Calculated properties

With r²SCAN, we obtain for Rb4NaAgLi2Te4 in No. 121 a calculated band gap of 2.24 eV. Calculations on antimony substituting for lead in PbSn2S3 in No. 164 (1 out of 4) with GGA-PBEsol yield a unit-cell parameter a of 4.140 Å, a length of lattice vector c of 9.870 Å, an average bond length at the dopant site (6 nearest neighbors) of 2.835 Å and a change in average atomic volume of 0.774 %. With GGA-PBEsol, we obtain for Cs4RbCuSb2 in No. 166 a mh* (harmonic average over directions) of 0.848 m₀, a GH of 4.22 GPa, an aggregate Young's modulus Y (VRH) of 11.52 GPa, a single-crystal elastic constant C11 of 25.34 GPa and a single-crystal elastic constant C12 of 12.23 GPa. Calculations on YHf2Rh3 in No. 123 with HSE yield a calculated band gap of 0.00 eV. With HSE, we obtain for the (010) surface of NiWO4 in No. 14 (film thickness 4.7 Å) a net spin moment of 0.33 Bohr magnetons per atom. Calculations on a (010) film of Mn2Ag2AlS6 (thickness: approx. 10 Å, indexing: ordered cell) with GGA-PBEsol yield an electronic DOS in a window of about ±0.2 eV centered on the Fermi energy of 0.473 states/eV per atom, an electron spin polarization in an energy window around EF of -16.15 % and a largest atomic spin magnetic moment of 3.075 μ_B. Calculations on Ta5MoN6 in No. 174 with optB88-vdW yield an electronic DOS in a window of about ±0.4 eV centered on the Fermi energy of 0.312 states/eV per atom. Calculations on Nb substituting for Ti in TiTaW2Mo4 in R-3m (25% Nb) with vdW-DF3-opt1 yield an electronic DOS in a window of about ±0.4 eV centered on the Fermi energy of 0.602 states/eV per atom. Calculations on the (110) surface of La8Zn in I4/mmm (22.6 Å film) with r2SCAN+SOC yield a WF of 2.88 eV. With GGA-PBEsol, we obtain for the (110) surface of ScZr4Cu in No. 123 (film thickness 8.9 Å) a WF of 3.70 eV. Calculations on Al substituting for Zn (site 4 of 5) in MgHg2Zn5S8 in P3m1 (1 in 15) with r²SCAN yield a substitution energy of 0.42 eV. With vdW-DF2, we obtain for the (100) surface of InAl2NP2 in No. 44 (film thickness 9.4 Å) an EA of 4.12 eV. Calculations on a neutral platinum antisite on the tantalum site in Ta4FePt in No. 124 (24-atom host supercell) with GGA-PBEsol yield an electronic DOS in a window of about ±0.4 eV centered on the Fermi energy of 0.894 states/eV per atom. Calculations on Ti2Ge in No. 189 with r²SCAN yield an electronic DOS in a window of about ±0.4 eV centered on the Fermi energy of 0.627 states/eV per atom. With r2SCAN+SOC, we obtain for the (110) surface of Y2ScZn in P4mm (7.3 Å film) a WF of 3.06 eV. Calculations on Nb2B3 in Cmcm with HSE yield an electronic DOS in a window of about ±0.4 eV centered on the Fermi energy of 0.235 states/eV per atom. With r²SCAN, we obtain for bromine substituting for carbon (next to 6 Zr) in Al4Zr2C5 in No. 12 (1 out of 15) an electronic DOS in a window of about ±0.4 eV centered on the Fermi energy of 0.163 states/eV per atom. With HSE, we obtain for ordered Ta0.5Nb1.5Au in No. 74 an enthalpy of formation of -0.14 eV atom⁻¹. With HSE, we obtain for cation-ordered rock-salt Li3NbO4 a unit-cell parameter a of 8.385 Å. Experimentally, Li3NbO4 (I-43m) has a = 8.43 Å (body-centred cubic). With HSE, we obtain for the (100) surface of MnCo3 in No. 139 (film thickness 5.2 Å) (remark: doubtful: it includes the strain energy of another functional's geometry) an E_surf of 1.31 J/m2. With r²SCAN, we obtain for a neutral vacant zirconium site (13-fold site) in Zr6IrSb2 in No. 157 (27-atom cell, μi = μi(pure element)) a formation energy of 2.83 eV. With r2SCAN+SOC, we obtain for PdAu2In in No. 119 an electronic DOS in a window of about ±0.4 eV centered on the Fermi energy of 0.336 states/eV per atom. With PET-OMat-S (machine-learned potential), we obtain for the (10-10) surface of ScAuIn in No. 189 (film thickness 4.4 Å) an E_surf of 1.02 J/m2. Calculations on the (11-20) surface of SrCu2Se2 in P-3m1 (8.2 Å film) with HISS+SOC yield a calculated minimum direct energy gap of 2.253 eV. With LDA, we obtain for Mg2In9Ga in P4/mmm an electronic DOS in a window of about ±0.4 eV centered on the Fermi energy of 0.427 states/eV per atom. Calculations on the (100) surface of CoPt3Ni2 in No. 12 (film thickness 12.9 Å) with r2SCAN+rVV10 yield a WF of 5.08 eV. With GGA-PBEsol, we obtain for the (010) surface of Ga2V2O7 in C2/m (8.5 Å film) an E_surf of 0.91 J/m2. Calculations on a (10-10) film of CuSe2 (thickness ≈ 10 Å, S substituted for the outermost Se) with r²SCAN yield a WF of 5.34 eV. With LAK, we obtain for MnAuSb in No. 216 a calculated band gap of 0.00 eV. With r²SCAN, we obtain for chlorine substituting for oxygen (site 1 of 2) in LaCoO3 in No. 62 (x_Cl = 4.17%) an electronic DOS in a window of about ±0.4 eV centered on the Fermi energy of 0.313 states/eV per atom, an electron spin polarization in an energy window around EF of -38.97 %, a M_tot per cell of 15.6 μ_B and a largest atomic spin magnetic moment of 2.638 μ_B. Calculations on the (10-10) surface of Li2TeF6 in No. 162 (film thickness 13.1 Å) with HSE (remark: doubtful: it includes the strain energy of another functional's geometry) yield an E_surf of 0.24 J/m2. With optB88-vdW, we obtain for indium substituting for aluminum (5-fold site) in CaPt4Al6 in No. 187 (1 out of 18) an electronic DOS in a window of about ±0.4 eV centered on the Fermi energy of 0.360 states/eV per atom.